## Mo(OH)4(H2O)2 + C2H2O4 = Mo(C2O4)(OH)2(H2O)2 + 2 H2O (aqueous), ligand, in any protonation state: oxalate
r²SCAN-D4/SMD//B3LYP-D4 with no outer waters results
remark: not checked against measurements, and ωB97M-V/SMD's mean absolute error on binding constants is 9.3 log units
logarithm of the equilibrium constant (log_10 K) at 25 °C: 14.4

## the gas-phase insertion InCl3 + GeH2 → In(GeH2Cl)Cl2
ωB97X-D3(BJ) results
indium–chlorine distance across the broken bond in the product: 3.68 Å
Mayer bond order (MBO) of the cleaved In–Cl bond in the product: 0.06
distance between the newly bonded In and Ge atoms in the product: 2.55 Å
MBO(In–Ge) for the new bond in the product: 0.88
distance between the newly bonded Ge and Cl atoms in the product: 2.16 Å
MBO(Ge–Cl) for the new bond in the product: 1.00

## NH2/NH-terminated β-Si3N4(0001) (6.0 NH2 nm⁻², 6.0 NH nm⁻²), band of the scissor of NH2 bonded to Si (mixed with the scissor of NH2 bonded to Hf; scissor of NH2 bonded to Hf and Si; 4 modes per cell) at the reacting site after the step N-HfCl(NH2)2* + NH3 → N-Hf(NH2)3* + HCl (earlier: HfCl4 binds at N-H and loses Cl as HCl, then NH3 replaces the grafted group's Cl with NH2, releasing HCl (twice)), simulation cell of 1.5 nm²
DFT (PBEsol) results
remark: such values missed their lab check in r2SCAN+rVV10; the product may have lower forms
intensity-weighted ⟨ν̃_harm⟩: 1506 1/cm

## C-type scandium(III) oxide, vacancy on the Sc sublattice (V_{Sc}), Sc site type: 6 × O at mean 2.12 Å, spin polarization 1 μB at q = +2 and 0 μB at q = +1
DD-r²SCAN results
remark: the same atoms are lower as another defect; the spin is unsure; may be a broken-symmetry spin state; such values missed their lab check
Franck–Condon shift d_FC in charge state +2, from the geometry of charge state +1: 1.24 eV
electron–phonon coupling strength (Huang–Rhys factor) in charge state +2, from the geometry of charge state +1: 25
effective mode energy in charge state +2, one-dimensional +2/+1 configuration coordinate: 44 meV
Franck–Condon shift d_FC in charge state +1, from the geometry of charge state +2: 1.37 eV
electron–phonon coupling strength (Huang–Rhys factor) in charge state +1, from the geometry of charge state +2: 26
effective mode energy in charge state +1, one-dimensional +2/+1 configuration coordinate: 49 meV

## amorphous oxide with a metal composition of In:Ga:Zn = 10:1:1, In atom (bonded to 6 O; 3.38 Å from the defect) at an O vacancy holding one H (charge -1; as H on metal; the missing O was bonded to 4 In; nearest metals In at 2.0 Å, In at 2.4 Å, Zn at 2.6 Å, In at 2.8 Å and In at 2.8 Å)
HSE06 on r²SCAN geometries results
remark: such values missed their lab check, which had only other elements; a learned potential made the glass; it may ionize in a larger cell; metals trap two of the electrons, and in HSE06 such forms are almost never as stable as charge +1; includes a lasting rearrangement of the glass
indium-115 quadrupolar coupling C_Q: -264 MHz

## bare Ag(111), ordered monolayer of the phosphonic acid C10H6F17O3P (R-PO(OH)2 → RPO3* + H2, R = 1H,1H,2H,2H-perfluorodecyl), 2.32 molecules per nm², 1 per cell
optB88-vdW on rev-vdW-DF2 geometries results
remark: this kind of calculation missed its lab check; such changes were mostly too negative; noisy by about 0.05 eV
overlayer-induced change in work function ΔW: 1.82 eV

## pentatitanium trisilicide (Ti5Si3) in P63/mcm, La atom occupying a Ti lattice site (La_{Ti}), most stable of the symmetry-inequivalent sites
PBEsol on r²SCAN geometries results
remark: not checked against measurements
solution energy of La relative to bulk La and bulk Ti: 2.30 eV

## zinc-blende ZnS in F-43m, Ag on Zn's site next to interstitial H, in its lowest form at each charge
r2SCAN meta-GGA results
remark: one charge would lose its carrier to a band; not checked against measurements
(0/+) charge transition level above the VBM: -0.09 eV
pressure coefficient of the (+1/0) transition level relative to the valence band maximum: -9 meV/GPa
pressure dependence of the (+1/0) level depth below E_C, d(E_C − E_T)/dP: 68 meV/GPa